1. 4H-SiC (space group No. 186), carbon-site vacancy (VC), at a cubic (k) C lattice site, total spin moment 1 μB in the -1 charge state and 0 μB in the -2 charge state: r²SCAN (remark: one charge is never the lowest (negative U); this level is far from its measurements) mass-weighted structural difference ΔQ = (Σ m<sub>i</sub> ΔR_i²)^½ between charge states -1 and -2 2.31 amu^½ Å, maximum atomic displacement between charge states -1 and -2 0.34 Å